HSE06 on r2SCAN geometries gives an O atom (neighbours Ga at 1.82 Å (which has 4 O), Zn at 1.92 Å (3 O), Zn at 2.11 Å (6 O), Zn at 2.14 Å (5 O); 5.15 Å from the defect) at an O vacancy holding one H (charge 0; as H on metal; the missing O was bonded to 3 In and 1 Ga; nearest metals Ga at 1.7 Å, In at 2.0 Å, In at 2.3 Å, In at 2.5 Å and Ga at 3.4 Å) in non-crystalline InGaZnO₄ (remark: a learned potential made the glass; this form is never the stable one in HSE06) a s-orbital spin population in the atom's PAW sphere of 0.006 electrons and a l = 1 projected spin population in the atom's PAW augmentation sphere of 0.052 electrons.

HSE06 on r2SCAN geometries gives a Ga atom (neighbours O at 1.87, 1.89, 1.94, 1.98 and 2.17 Å; nearest metal Ga at 2.83 Å; 1.9 Å from the defect) at an O vacancy (charge +1; the missing O was bonded to 3 Ga; nearest metals Ga at 1.8 Å, Ga at 1.9 Å, Ga at 2.2 Å, Ga at 3.4 Å and Ga at 3.5 Å) in non-crystalline Ga₂O₃ (remark: a learned potential made the glass; this form is never the stable one in HSE06) a s-orbital spin population in the atom's PAW sphere of 0.009 electrons, a l = 1 projected spin population in the atom's PAW augmentation sphere of 0.016 electrons and a nd↑ − nd↓ in the atom's PAW sphere of 0.009 electrons.